r2SCAN with HSE06 band edges predicts that a fluorine interstitial in rhombohedral ordered Ga<sub>0.5</sub>Al<sub>0.5</sub>F<sub>3</sub> (space group R-3) (optimal growth conditions for forming the defect) has a formation energy in the +1 charge state with the Fermi level at the valence band maximum of 1.20 eV, a formation energy in the 0 charge state with the Fermi level at the valence band maximum of 2.65 eV and a formation energy in the -1 charge state with the Fermi level at the valence band maximum of 6.87 eV. HSE06 predicts that a (11-20)-oriented trigonal SrPdWO<sub>6</sub> surface (space group P312) (O termination above O, from the bulk band edges) has an ionisation energy of 7.96 eV. r2SCAN predicts that a (100)-oriented bismuth iridate pyrochlore surface (a half-occupied layer of Bi<sub>2</sub>Ir<sub>2</sub> termination above O) has a work function Φ of 4.75 eV. HSE06 gives zinc-site samarium in cubic ordered ZnSe<sub>0.25</sub>S<sub>0.75</sub> (space group P-43m) (remark: 4f levels left out) a (0/+1) donor level above the valence band of 3.03 eV and a (0/+1) donor level below the conduction band of 0.03 eV.